Simulation summary

bare TiN(100), reaction [C2H6N]* + Ru(cymene)(chd) → [C2H6N]Ru(cymene)* + chd (Ru(cymene)(chd) = (1,3-cyclohexadiene)(p-cymene)ruthenium) at a full inhibitor layer of bis(dimethylamino)dimethylsilane (bound by SiMe2(NMe2)2 → SiC4H12N* + C2H6N*; 1.1 per nm²), less one molecule per cell,, 1.78 nm² cell, gas at 10 Pa | transition-state theory on r2SCAN+rVV10 (remark: not checked against measurements; from a constrained structure, not a true saddle; its electronic state is in doubt; the final products' energy is unknown; with estimated vibrations) | log10 of net reaction events per site per second at 150 °C, disregarding competing reactions: -34.7 | log10 of net reaction events per site per second at 250 °C, disregarding competing reactions: -28.2 | log10 of net reaction events per site per second at 350 °C, disregarding competing reactions: -24.1
bare (111) face of copper, reaction [C6H6N]* + SiH2(NEt2)2 → NEt2* + [C6H6N]SiH2(NEt2) (SiH2(NEt2)2 = bis(diethylamino)silane) at a full inhibitor layer of aniline (bound by aniline → C6H6N* + ½ H2; 5.4 per nm²), at a gas pressure of 10 Pa, in a 1.48 nm² simulation cell | transition-state theory on rev-vdW-DF2//r2SCAN+rVV10 (remark: not checked against measurements; a higher saddle may lie on the way; a surface atom is drawn up, over an unknown barrier; an unconfirmed saddle; the separated products may be too high; the top may be a constrained point on the way into the layer; with estimated vibrations) | log10 of net reaction events per site per second at 150 °C, disregarding competing reactions: -27.5 | log10 of net reaction events per site per second at 250 °C, disregarding competing reactions: -22.8 | log10 of net reaction events per site per second at 350 °C, disregarding competing reactions: -19.5
amorphous HfO$_{2}$ surface with an OH density of 6.7 nm⁻², reaction O-H* + CoCp2 → O-Co(C5H5)* + CpH (CoCp2 = bis(cyclopentadienyl)cobalt), at a gas pressure of 10 Pa, in a 1.19 nm² simulation cell | transition-state theory on HSE06-D3(BJ)//r2SCAN+rVV10 (remark: r2SCAN+rVV10 missed its lab check on sticking probabilities; a spin crossing wasn't calculated; its electronic state is in doubt; one patch of a glass that a learned potential made) | log10 of net reaction events per site per second at 150 °C, disregarding competing reactions: -5.9 | log10 of net reaction events per site per second at 250 °C, disregarding competing reactions: -4.0 | log10 of net reaction events per site per second at 350 °C, disregarding competing reactions: -3.4 | log10 of net reaction events per site per second at 450 °C, disregarding competing reactions: -3.0
bare (111) face of rhodium, reaction Ru(EtCp)2 → Ru(EtCp)* + EtCp* (Ru(EtCp)2 = bis(ethylcyclopentadienyl)ruthenium) at a full inhibitor layer of butanethiol (bound by BuSH → C4H9S* + ½ H2; 7.0 per nm²), at a gas pressure of 10 Pa, in a 0.99 nm² simulation cell | transition-state theory on rev-vdW-DF2//r2SCAN+rVV10 (remark: not checked against measurements; a surface atom is drawn up, over an unknown barrier; from a constrained structure, not a true saddle; its electronic state is in doubt; r2SCAN+rVV10's magnetism here may be an artefact; the final products' energy is unknown; the top may be a constrained point on the way into the layer; with estimated vibrations) | log10 of net reaction events per site per second at 150 °C, disregarding competing reactions: -55.9 | log10 of net reaction events per site per second at 250 °C, disregarding competing reactions: -45.5 | log10 of net reaction events per site per second at 350 °C, disregarding competing reactions: -38.3
bare (110) face of tungsten, reaction C2H6Si* → CH3* + CH3Si* at a full inhibitor layer of dichlorodimethylsilane (bound by SiMe2Cl2 → SiC2H6* + 2 Cl*; 2.0 per nm²), supercell area of 1.48 nm² | transition-state theory on rev-vdW-DF2//r2SCAN+rVV10 (remark: r2SCAN+rVV10 missed its lab check on layers' densities and losses; faster ways of decomposing weren't searched; other bonds change too; the product can fall back, so it assumes a further step that takes 1 s; the products may lie far above their lowest places; with estimated vibrations) | log10 of net reaction events per site per second at 150 °C, disregarding competing reactions: 1.3 | log10 of net reaction events per site per second at 250 °C, disregarding competing reactions: 1.0 | log10 of net reaction events per site per second at 350 °C, disregarding competing reactions: 0.8 | log10 of net reaction events per site per second at 450 °C, disregarding competing reactions: 0.6
Ru(0001), with a quarter layer of O in hcp hollows (2×2), reaction [C4H9S]* + Ru(EtCp)2 → EtCp* + [C4H9S]Ru(EtCp) (Ru(EtCp)2 = bis(ethylcyclopentadienyl)ruthenium) at a full inhibitor layer of butanethiol (bound by BuSH → C4H9S* + ½ H2; 5.7 per nm²), 1.76 nm² cell, gas at 10 Pa | transition-state theory on r2SCAN+rVV10 (remark: not checked against measurements; a surface atom is drawn up, over an unknown barrier; from a constrained structure, not a true saddle; the final products' energy is unknown; with estimated vibrations) | log10 of net reaction events per site per second at 150 °C, disregarding competing reactions: -87.6 | log10 of net reaction events per site per second at 250 °C, disregarding competing reactions: -71.0 | log10 of net reaction events per site per second at 350 °C, disregarding competing reactions: -59.6
bare (110) face of molybdenum, reaction [C4H12O3Si]* + Mo(CO)6 → [C4H12O3Si]Mo(CO)5* + CO at a full inhibitor layer of butyltrihydroxysilane (bound by Si(nBu)(OH)3 → SiC4H11O3* + ½ H2; 5.2 per nm²), at a gas pressure of 10 Pa, in a 1.54 nm² simulation cell | transition-state theory on rev-vdW-DF2//r2SCAN+rVV10 (remark: not checked against measurements; from a constrained structure, not a true saddle; the final products' energy is unknown; the reference layer relaxed to a lower form; with estimated vibrations) | log10 of net reaction events per site per second at 150 °C, disregarding competing reactions: -59.1 | log10 of net reaction events per site per second at 250 °C, disregarding competing reactions: -48.5 | log10 of net reaction events per site per second at 350 °C, disregarding competing reactions: -41.3
model native oxide of W: a-WO$_{3}$, 4.1 OH nm⁻², reaction C2H5O* + H2O → EtOH + OH* at a full inhibitor layer of ethanol (bound by EtOH + OH* → C2H5O* + H2O; 3.4 per nm²), at a gas pressure of 10 Pa, in a 1.46 nm² simulation cell | transition-state theory on r2SCAN+rVV10 (remark: this method missed its lab check on layers' densities and losses; a lower path may exist; one patch of a glass that a learned potential made; the loss may only thin the layer) | log10 of net reaction events per site per second at 150 °C, disregarding competing reactions: -7.2 | log10 of net reaction events per site per second at 250 °C, disregarding competing reactions: -5.2 | log10 of net reaction events per site per second at 350 °C, disregarding competing reactions: -3.8 | log10 of net reaction events per site per second at 450 °C, disregarding competing reactions: -2.8
amorphous SiO$_{2}$ surface with an OH density of 4.1 nm⁻², reaction O-H* + Ir(MeCp)(chd) → O-Ir(MeCp)(chd·H)* (Ir(MeCp)(chd) = (1,3-cyclohexadiene)(methylcyclopentadienyl)iridium) at a full inhibitor layer of (dimethylamino)trimethylsilane (bound by SiMe3(NMe2) + H* → SiC3H9* + C2H7N; 2.8 per nm²), less one molecule per cell,, at a gas pressure of 10 Pa, in a 1.45 nm² simulation cell | transition-state theory on ωB97M-V//r2SCAN+rVV10 (remark: not checked against measurements; one patch of a glass that a learned potential made; the product can fall back, so it assumes a further step that takes 1 s; the slab has a lower form; with estimated vibrations) | log10 of net reaction events per site per second at 150 °C, disregarding competing reactions: -20.5 | log10 of net reaction events per site per second at 250 °C, disregarding competing reactions: -19.5 | log10 of net reaction events per site per second at 350 °C, disregarding competing reactions: -18.8
Si(100)-(2×1), with one H on each dimer atom, carrying the product of Ru(PhEt)(Et-chd) → Ru(PhEt)* + Et-chd, reaction RuH(PhEt)* + H2 → RuH(H2)* + PhEt, at a gas pressure of 10 Pa, in a 1.18 nm² simulation cell | transition-state theory on ωB97M-V//r2SCAN+rVV10 (remark: not checked against measurements; a lower path may exist; the adsorbed product is no minimum; the precursor's own reaction is doubtful; the products lie above the transition state) | log10 of net reaction events per site per second at 150 °C, disregarding competing reactions: -15.9 | log10 of net reaction events per site per second at 250 °C, disregarding competing reactions: -11.3 | log10 of net reaction events per site per second at 350 °C, disregarding competing reactions: -8.3 | log10 of net reaction events per site per second at 450 °C, disregarding competing reactions: -6.3
bare TaN(100), cubic phase, distorted, reaction HfCl4 → HfCl3* + Cl* at a full inhibitor layer of ethanol (bound by EtOH → C2H5O* + ½ H2; 7.8 per nm²), at a gas pressure of 10 Pa, in a 1.54 nm² simulation cell | transition-state theory on rev-vdW-DF2//r2SCAN+rVV10 (remark: not checked against measurements; from a constrained structure, not a true saddle; its electronic state is in doubt; the final products' energy is unknown; the ideal slab's distortion is peculiar to this cell; with estimated vibrations) | log10 of net reaction events per site per second at 150 °C, disregarding competing reactions: -43.2 | log10 of net reaction events per site per second at 250 °C, disregarding competing reactions: -35.2 | log10 of net reaction events per site per second at 350 °C, disregarding competing reactions: -29.7
amorphous Al$_{2}$O$_{3}$ surface with an OH density of 7.2 nm⁻², reaction C5H7O2* + H2O → Hacac + OH* at a full inhibitor layer of acetylacetone (enol) (bound by Hacac + OH* → C5H7O2* + H2O; 3.6 per nm²), at a gas pressure of 10 Pa, in a 1.11 nm² simulation cell | transition-state theory on r2SCAN+rVV10 (remark: this method missed its lab check on layers' densities and losses; one patch of a glass that a learned potential made; the loss may only thin the layer; the slab has a lower form; the top comes before the co-reactant splits) | log10 of net reaction events per site per second at 150 °C, disregarding competing reactions: -4.7 | log10 of net reaction events per site per second at 250 °C, disregarding competing reactions: -3.5 | log10 of net reaction events per site per second at 350 °C, disregarding competing reactions: -2.6 | log10 of net reaction events per site per second at 450 °C, disregarding competing reactions: -2.0
AlN(0001), with NH2 on three in four of the top Al atoms and NH3 on the rest, carrying the product of N-H* + MoCp2H2 → N-MoH2(C5H5)* + CpH, reaction MoH2(C5H5)* + H2 → MoH3* + CpH, at a gas pressure of 10 Pa, in a 1.00 nm² simulation cell | transition-state theory on optB88-vdW//r2SCAN+rVV10 (remark: not checked against measurements; a higher saddle may lie on the way; a spin crossing wasn't calculated; the polar slab has an unscreened field; the precursor's own reaction is doubtful; the product can fall back, so it assumes a further step that takes 1 s) | log10 of net reaction events per site per second at 150 °C, disregarding competing reactions: -13.5 | log10 of net reaction events per site per second at 250 °C, disregarding competing reactions: -12.0 | log10 of net reaction events per site per second at 350 °C, disregarding competing reactions: -11.6 | log10 of net reaction events per site per second at 450 °C, disregarding competing reactions: -9.2
Si0.5Ge0.5(100)-(2×1), with one H on each dimer atom, reaction Ge-H* + PH2(tBu) → Ge-PH2* + isobutane (PH2(tBu) = (tert-butyl)phosphine), 1.22 nm² cell, gas at 10 Pa | transition-state theory on r2SCAN+rVV10 (remark: this method missed its lab check on sticking probabilities; a lower path may exist; a structure isn't fully relaxed; one random arrangement of the alloy; with estimated vibrations) | log10 of net reaction events per site per second at 150 °C, disregarding competing reactions: -30.7 | log10 of net reaction events per site per second at 250 °C, disregarding competing reactions: -24.9 | log10 of net reaction events per site per second at 350 °C, disregarding competing reactions: -20.8 | log10 of net reaction events per site per second at 450 °C, disregarding competing reactions: -17.9
hydroxylated monoclinic ZrO2(-111), with 4.5 bridging OH per nm², reaction MoCl5 → MoCl4* + Cl* at a full inhibitor layer of ethanol (bound by EtOH + OH* → C2H5O* + H2O; 4.5 per nm²), 1.33 nm² cell, gas at 10 Pa | transition-state theory on rev-vdW-DF2//r2SCAN+rVV10 (remark: not checked against measurements; from a constrained structure, not a true saddle; in the adsorbed product the ligand only bridges to the surface; no saddle was found; the product can fall back, so it assumes a further step that takes 1 s; with estimated vibrations) | log10 of net reaction events per site per second at 250 °C, disregarding competing reactions: -7.5 | log10 of net reaction events per site per second at 400 °C, disregarding competing reactions: -9.0 | log10 of net reaction events per site per second at 550 °C, disregarding competing reactions: -9.9
amorphous MoO3 with 4.1 OH per nm² (a model of molybdenum's native oxide), carrying the product of Mo(MeCp)(CO)2(NO) → Mo(MeCp)(CO)(NO)* + CO, reaction Mo(MeCp)(CO)(NO)* + H2 → MoH(MeCp)(CO)(NO)* + H* (with that H on an atom that held the fragment, with further changes of bonds), 1.46 nm² cell, gas at 10 Pa | transition-state theory on HSE06-D3(BJ)//r2SCAN+rVV10 (remark: not checked against measurements; a spin crossing wasn't calculated; its electronic state is in doubt; one patch of a glass that a learned potential made; other bonds change too; the precursor's own reaction is doubtful; the product can fall back, so it assumes a further step that takes 1 s) | log10 of net reaction events per site per second at 150 °C, disregarding competing reactions: -8.7 | log10 of net reaction events per site per second at 250 °C, disregarding competing reactions: -6.5 | log10 of net reaction events per site per second at 350 °C, disregarding competing reactions: -5.3 | log10 of net reaction events per site per second at 450 °C, disregarding competing reactions: -5.8
disordered RuO2 layer on Ru(0001), with 3.8 OH per nm² (a model of ruthenium's native oxide), reaction Ru(EtCp)2 → C14H17Ru* + H* (by C-H scission; Ru(EtCp)2 = bis(ethylcyclopentadienyl)ruthenium) at a full inhibitor layer of butanethiol (bound by BuSH + OH* → C4H9S* + H2O; 3.8 per nm²), less one molecule per cell,, 1.57 nm² cell, gas at 10 Pa | transition-state theory on r2SCAN+rVV10 (remark: not checked against measurements; an unconfirmed saddle; its electronic state is in doubt; one patch of a glass that a learned potential made; the product can fall back, so it assumes a further step that takes 1 s; the reference layer relaxed to a lower form; with estimated vibrations) | log10 of net reaction events per site per second at 150 °C, disregarding competing reactions: -27.2 | log10 of net reaction events per site per second at 250 °C, disregarding competing reactions: -24.8 | log10 of net reaction events per site per second at 350 °C, disregarding competing reactions: -23.1
pristine (100) surface of TiC, reaction [C4H9S]* + Hf(NMe2)4 → NMe2* + [C4H9S]Hf(NMe2)3 (Hf(NMe2)4 = tetrakis(dimethylamido)hafnium) at a full inhibitor layer of butanethiol (bound by BuSH → C4H9S* + H*; 2.5 per nm²), less one molecule per cell,, at a gas pressure of 10 Pa, in a 1.21 nm² simulation cell | transition-state theory on rev-vdW-DF2//r2SCAN+rVV10 (remark: not checked against measurements; crowded by its periodic images; from a constrained structure, not a true saddle; the separated products may be too high; with estimated vibrations) | log10 of net reaction events per site per second at 150 °C, disregarding competing reactions: -9.9 | log10 of net reaction events per site per second at 250 °C, disregarding competing reactions: -5.4 | log10 of net reaction events per site per second at 350 °C, disregarding competing reactions: -4.1